First-principles data

Task: estimate the harmonic transition-state theory on RPBE//rev-vdW-DF2 result for the reaction dmbd* → CH3C(CH)C(CH2)CH3* + H* on Ru(0001) (dmbd: 2,3-dimethylbutadiene).
Answer: log10 k_fwd (s⁻¹) at 200 °C 11.5, log10 k_fwd (s⁻¹) at 300 °C 11.8, log10 k_fwd (s⁻¹) at 400 °C 12.0, log10 of the reverse rate constant in s⁻¹ at 300 °C, per site at unit coverages 7.3 and log10 γ at 300 °C, γ = reaction probability per gas-surface collision -0.5

Q: What does LAK on r2SCAN geometries give for a Ga atom (bonded to 4 O; 3.50 Å from the defect) at interstitial H (charge -1; as a hydroxyl; nearest metals Zn at 2.4 Å, Zn at 2.5 Å, Ga at 2.5 Å, Zn at 2.9 Å and Zn at 3.1 Å) in amorphous InGaZnO4 (cooled at 270 K/ps) (remark: such values missed their lab check; a learned potential made the glass; metals trap two of the electrons, and in HSE06 such forms are almost never as stable as charge +1)?
A: The ⁷¹Ga quadrupole coupling constant (C_Q) is 17.5 MHz.

Q: What does ωB97X-D3(BJ) give for the gas-phase reaction WCl5 + cyclo[NHSiH2NHSiH2] → W(NHSiH2NHSiH2Cl)Cl4 (second reactant: a molecular model of a silazane ring of two Si; surface modeled: silicon nitride)?
A: The Hirshfeld charge of the tungsten atom in the product is 0.56 e and the Hirshfeld charge q(Si) at the product's reaction site is 0.39 e.

Task: estimate the r2SCAN+rVV10 result for a substrate-free Hf0.5Zr0.5O2 film 6 cation layers thick, cut parallel to the (100) plane of the antipolar Pbca crystal (hkl relative to a 10.0 Å × 5.2 Å × 5.1 Å cell, alternating Hf and Zr cation planes, each surface covered with 3 H2O per 27 Å² cell) (remark: not checked against measurements; some molecules are loosely bound and turn easily; sensitive to the arrangement of H).
Answer: ⟨M–O⟩ bond length of 4-coordinated O at the higher-vacuum-level termination 2.17 Å, ⟨q_Bader⟩ of O bound to 4 cations at the higher-E_vac surface -1.34 e, average bond distance d_avg on the higher-vacuum-level face for OH coordinated by 1 cation 2.02 Å, average Bader charge q(OH) at sites with 1 nearest-neighbour cation on the face of higher vacuum level -0.67 e, mean bond length of OH with 2 nearest-neighbour cations at the face of higher vacuum energy 2.14 Å and mean Bader charge on OH coordinated to 2 cations on the higher-vacuum-level side -0.68 e

Task: estimate the PBE0-D4//rev-vdW-DF2 result for gaseous GaC4H12NO in the saturated vapor over solid Ga2(C2H6NO)2(Me)4 (C2H6NO has SMILES CN(C)[O-]) (molecular crystal, space group P21/c, 2 formula units per primitive cell) (remark: the same calculation in rev-vdW-DF2 missed its lab check on differences between like compounds; melting and decomposition are ignored; this method overstates metal-organics' vapor pressures, on average over tenfold).
Answer: vapour-phase mole fraction at the temperature where the vapour pressure reaches 1 Torr 1.5e-05

Q: What does transition-state theory on rev-vdW-DF2//r2SCAN+rVV10 give for the reaction C6H6N* + H2O → aniline + OH* at a full inhibitor layer of aniline (bound by aniline → C6H6N* + ½ H2; 5.4 per nm²) on clean Cu(111) (surface cell area 1.48 nm², p = 10 Pa) (remark: r2SCAN+rVV10 missed its lab check on layers' densities and losses; the reference surface relaxed to a lower form)?
A: The Arrhenius activation energy of the reaction from the adsorbed state at 250 °C is 0.15 eV, the log10 of the rate constant from the adsorbed state in s⁻¹ at 250 °C is 11.3, the log10 of the back-reaction rate constant in s⁻¹ at 250 °C is 12.2 and the log10 of the reactive sticking coefficient at 250 °C is -6.1.

Q: What does r2SCAN meta-GGA give for a Br substitutional on O in monoclinic HfO2 (space group #14) (O site, CN = 3 (Hf), d_avg = 2.08 Å, M = 1 μB (q = 0), 0 μB (q = -1)) (remark: one charge would lose its carrier to a band; from an extrapolated curve; such values missed their lab check)?
A: The relaxation energy in charge state -1, from the equilibrium geometry of charge state 0 is 0.40 eV and the Huang-Rhys parameter for charge state -1, from the relaxed geometry of charge state 0 is 8.5.

Task: estimate the a collision-limit estimate on r2SCAN-D4//PBE0-D3(BJ) result for the gas-phase reaction RhF2 → RhF + F (remark: not checked against measurements; spin-orbit coupling is treated only roughly; the program warned about an electronic state).
Answer: upper-limit estimate of log10(k_∞ / s⁻¹) at T = 200 °C -33.1, upper-limit estimate of log10(k_∞ / s⁻¹) at T = 300 °C -24.4 and upper-limit estimate of log10(k_∞ / s⁻¹) at T = 400 °C -18.3

Task: estimate the CCSD(T)//ωB97X-D3(BJ) result for the gas-phase dissociation Pd(allyl)(NH2) → Pd(allyl) + NH2 (remark: not checked against measurements).
Answer: dissociation energy at 0 K 3.13 eV

Q: What does r2SCAN+rVV10 give for BuSH adsorbed on bare α-MoO3(010) (coverage 0.77 per nm², intact) (remark: not checked against measurements; the gap nearly closes, so it's sensitive to the cell and method)?
A: The E_slab+ads − E_slab − E_ads,free is -0.47 eV.

Task: estimate the ωB97M-V//PBE0-D3(BJ) result for the gas-phase reaction As(OMe)3 + NH3 → As(NH2)(OMe)2 + MeOH (remark: not checked against measurements).
Answer: heat of reaction at 298 K (ΔH, negative if exothermic) 25.3 kJ/mol, Gibbs free energy of reaction at 298 K and 1 bar 21 kJ/mol, Gibbs free energy of reaction at 500 K and 1 bar 17 kJ/mol and Gibbs free energy of reaction at 700 K and 1 bar 12 kJ/mol

Task: estimate the r2SCAN+rVV10 result for a surface Si atom (bonded to 3 Si, and to C of the adsorbate; 1.9 Å below the adsorbate-free surface's top heavy atom) beside reacted HfCp2Me2 (split into C11H13ClHf (with Cl from the slab, with no bond to the surface) and CH3 (on Si)) on chlorine-passivated Si(100)-2×1 surface with a single Cl on every dimer atom (surface concentration Γ = 0.85 nm⁻²) (remark: other products may be lower).
Answer: smallest bonded Si–Si distance 2.36 Å, largest bonded Si–Si distance 2.42 Å and length of the Si-C bond to the adsorbed species 1.87 Å

Q: What does r2SCAN meta-GGA give for an O atom (bonded to 2 In and 2 Zn; 3.66 Å from the defect) at interstitial H (charge -1; as H on metal; nearest metals In at 1.9 Å, Zn at 1.9 Å, Zn at 3.0 Å, In at 3.1 Å and In at 3.3 Å) in amorphous In-Ga-Zn-O (In:Ga:Zn = 5:1:6) (remark: such values missed their lab check; a learned potential made the glass; usually not the lowest form at this charge)?
A: The ¹⁷O QCC (C_Q) is 2.55 MHz and the electric field gradient asymmetry parameter is 0.41.

Q: What does PBE0-D3(BJ)//ωB97X-D3(BJ) give for the gas-phase dissociative ionization e⁻ + GeMe2Br → GeMe2⁺ + Br + 2 e⁻ (remark: not checked against measurements)?
A: The thermodynamic threshold energy at 0 K is 10.44 eV.

Q: What does PBEsol on r2SCAN+rVV10 geometries give for a polar o-phase (Pca21) ZrO2 (001) film with 6 layers of metal ions and vacuum on both sides (polar axis along c, NH substituted for O, 1 per face per 27 Å² cell, face polarity as cut) (remark: not checked against measurements; the film left that phase as it relaxed, and what it became depends on the search; rough, as the bare film leaves this phase)?
A: The reaction energy relative to the bare film per O replaced by NH, with NH3 consumed and H2O released (negative if favorable) is 0.779 eV.

Task: estimate the r2SCAN meta-GGA result for Gd,Nb-codoped polar orthorhombic HfO2 (Pca2₁) with 3.12% Gd and 3.12% Nb on the cation sites (σ = 0, Hf30GdNbO64 SQS (one configuration), monodomain, direction 1 = longest axis, direction 3 = +P defined from the fluorite structure) (remark: not checked against measurements).
Answer: elastic tensor component C11 369 GPa, elastic tensor component C22 409 GPa, elastic tensor component C33 399 GPa, elastic tensor component C23 131 GPa, elastic tensor component C13 107 GPa and elastic tensor component C12 141 GPa

Q: What does r2SCAN+rVV10 give for a surface O atom (bonded to H and Si, and to Ta of the adsorbate; level with the adsorbate-free surface's top heavy atom) beside the adsorbed product of the step O-TaCl4* + H2O → O-TaCl3(OH)* + HCl (earlier: TaCl5 binds at O-H and loses Cl as HCl) on (101)-oriented α-cristobalite SiO2 with a single-silanol surface concentration of 4.9 × 10¹⁴ cm⁻² (surface concentration Γ = 0.61 nm⁻²) (remark: the product may have lower forms)?
A: The interatomic distance between bonded O and H atoms is 0.97 Å, the interatomic distance between bonded O and Si atoms is 1.68 Å and the length of the O-Ta bond to the adsorbed species is 2.38 Å.

Task: estimate the LAK on r2SCAN geometries result for a Zn atom (bonded to 4 O; 3.20 Å from the defect) at an O vacancy (charge +2; the missing O was bonded to 3 In and 1 Zn; nearest metals Zn at 2.1 Å, In at 2.5 Å, In at 2.8 Å, In at 2.9 Å and Zn at 3.2 Å) in amorphous In-Ga-Zn oxide (In:Ga:Zn = 5:1:3) (remark: such values missed their lab check; a learned potential made the glass; includes a lasting rearrangement of the glass).
Answer: QCC C_Q for Zn-67 -8.0 MHz

Q: What does PBE0-D3(BJ)//ωB97X-D3(BJ) give for the gas-phase conversion of MoO2I2 to MoO2ClI via protonolysis by HCl with release of HI (remark: the same calculation in ωB97M-V missed its lab check on activation energies)?
A: The activation enthalpy ΔH‡ at 298 K for the singlet pathway from isolated reactants is 47.9 kJ/mol.

Q: What does harmonic transition-state theory on RPBE//rev-vdW-DF2 give for the reaction SiBr4* → SiBr3* + Br* on W(110) (remark: it probably has a faster way to split; no saddle, as the path falls straight to the products; a reactant or product has no intact minimum; further bonds break past the saddle)?
A: The log10 of the reverse rate constant in s⁻¹ at 300 °C, per site at unit coverages is 6.3.

Task: estimate the r2SCAN+rVV10//rev-vdW-DF2 result for SiH2F on tetragonal MoSi2(112) with Si termination (remark: the same calculation in rev-vdW-DF2 missed its lab check).
Answer: reaction energy to form it from the gases HF, SiH4 and H2 -2.01 eV

Task: estimate the harmonic transition-state theory on rev-vdW-DF2 result for the reaction Mo((CH3)3CN)* + O* → Mo(CH3C(CH2)(CH3)N)* + OH* on Mo(110) (remark: this method missed its lab check on barriers; the barrier may be far too high, as the path may not begin at the reactant's lowest pose).
Answer: log10 of the reverse rate constant in s⁻¹ at 300 °C, per site at unit coverages 5.3

Task: estimate the r2SCAN meta-GGA result for a Se substitutional on O in bixbyite In2O3 (charge +2, atom: O with 1 Se at 1.84 Å and 2 In at 2.26 Å, 1.8 Å from the defect).
Answer: ground-state partial charge on oxygen from Bader analysis -1.11 e and shift in the QTAIM atomic charge of O from its value in the defect-free crystal 0.18 e

Q: What does B3LYP-D4/C-PCM give for the aqueous cleavage of the Si-F bond of Si(OSiH3)2(OH)-F (a cluster model of fluorinated SiO2) by water (helped by HF) (3 further explicit waters, etchant at 1 mol/L, associative path) (remark: this method missed its lab check)?
A: The G(top) − G(bottom) at 25 °C for the two points that set the ωB97M-V barrier is 77.5 kJ/mol.

Task: estimate the HSE06 hybrid DFT result for nitrogen substituting for oxygen in amorphous indium gallium oxide with In:Ga = 1:2 (on O site, pre-defect bond distances to Ga/In/In = 1.82/2.10/2.21 Å) (remark: a learned potential made the glass; not checked against measurements, and a related check on crystals missed; the RPA puts such levels lower in energy; one site in one model).
Answer: (1+/1-) level's depth below the conduction band minimum 1.21 eV

Task: estimate the harmonic transition-state theory on r2SCAN+rVV10//rev-vdW-DF2 result for the reaction SiHF* → SiH* + F* on Ru/Si-terminated CsCl-type RuSi(110) (remark: the same calculation in rev-vdW-DF2 missed its lab check on barriers; the saddle has no imaginary mode on a rigid slab).
Answer: log10 k_fwd (s⁻¹) at 200 °C 4.1, log10 k_fwd (s⁻¹) at 300 °C 5.6, log10 k_fwd (s⁻¹) at 400 °C 6.6 and log10 of the reverse rate constant in s⁻¹ at 300 °C, per site at unit coverages 12.3

Task: estimate the r2SCAN meta-GGA result for Ta in an interstitial position in CaF2 (space group #225) (remark: this charge state isn't settled).
Answer: nearest-neighbour Ta–F distance, charge state +5 1.99 Å, nearest-neighbour Ta–F distance, charge state +4 2.04 Å, nearest-neighbour Ta–F distance, charge state +3 2.16 Å, nearest-neighbour Ta–F distance, charge state +2 2.22 Å, nearest-neighbour Ta–F distance, charge state +1 2.28 Å and nearest-neighbour Ta–F distance, charge state 0 2.10 Å

Task: estimate the r2SCAN on PBEsol geometries result for randomly placed Ti vacancies in TiN (space group Fm-3m) (2.9 per 100 lattice sites, or 6% of the Ti sites).
Answer: approximate relative contribution of titanium to the PDOS at E_F 89 % and approximate relative contribution of nitrogen to the PDOS at E_F 11 %

Task: estimate the r2SCAN with semicore states result for an O atom (bonded to 2 In, 1 Ga and 1 Zn at 1.86 to 2.46 Å) in amorphous In-Ga-Zn-O (In:Ga:Zn = 2:1:1) (defect-free, melt-quenched sample 7) (remark: such values missed their lab check; a learned potential made the glass).
Answer: ¹⁷O QCC (C_Q) -4.56 MHz

Task: estimate the ωB97M-V//ωB97X-D3(BJ) result for the gas-phase dissociation SnCl2(NMe2)2⁻ → SnCl(NMe2)2 + Cl⁻ (remark: not checked against measurements).
Answer: E_diss at 0 K 1.70 eV

Q: What does r2SCAN meta-GGA give for P21/c Hf0.5Zr0.5O2 (-3% biaxial strain relative to the polar phase's (011) plane, lowest-energy orientation for this phase, one Hf16Zr16O64 SQS cell) (remark: not checked against measurements)?
A: The ⟨ε^S⟩, static relative permittivity is 20.0, the static permittivity normal to the film (at fixed strain, with its long axis at about 45° to the film's normal, its twofold axis in the film's plane and the normal within its acute angle) is 18.2, the average high-frequency dielectric constant ε_∞ is 4.69, the ε_min^S (static, smallest principal value) is 16.1, the intermediate principal static dielectric constant (strain-clamped) is 20.1 and the largest principal static dielectric constant at fixed strain is 24.0.

Q: What does PBE0-D3(BJ)//ωB97X-D3(BJ) give for gaseous Mo(EtCp) (name: (ethylcyclopentadienyl)molybdenum)?
A: The vertical ionization potential is 5.94 eV.